Calculated properties

We ran r2SCAN+SOC on Nb2ReS3Se3 (Cm, #8) (remark: doubtful: it includes the strain energy of another functional's geometry) and found that its enthalpy of formation is -0.95 eV/atom.
When Cu3NbSeTe3 (R3m) is calculated with DFT (PBEsol), the enthalpy of formation is -0.31 eV/atom.
We ran DFT (PBEsol) on Al2GaN5Tl2 (I-4m2, #119) and found that its calculated bandgap energy is 0.00 eV.
We ran DFT (PBEsol) on BiBr6Cs2In (Fm-3m, #225) and found that its harmonic average of the effective mass of holes over crystal directions is 0.035 mₑ.
When In2Ga4AlSb7 (R3m) (+4.5% biaxial strain in the (11-20) plane) is calculated with DFT (PBEsol), the volume is 32.3 Å³/atom.
We ran SCAN on PbRhS (P2_1/c, #14) and found that its enthalpy of formation is -0.48 eV/atom.
We ran SevenNet-l3i5 (machine-learned potential) on Ge3Si4Sn (Pmm2, #25) (+3% (010) biaxial strain) and found that its strain energy is 14.44 meV/atom and its mean in-plane stress (negative in compression) is 3.185 GPa.
When MgPb3S2Se2 (R-3m) is calculated with SevenNet-l3i5 (machine-learned potential), the stiffness matrix element C44 is 35.43 GPa, the Poisson's ratio (Voigt–Reuss–Hill average) is 0.311, the longitudinal wave speed cL in a polycrystal is 3.502 km/s, the isotropic aggregate VS is 1.834 km/s and the θD^el is 205.9 K.